DFT results

GGA-PBEsol run on Ge (germanium), bismuth at a substitutional site (Bi_{Ge}), q = +1 (remark: the host's gap nearly or wholly closes in this functional) finished: on-site force constant of Bi (in any direction) = 10.0 eV/Å²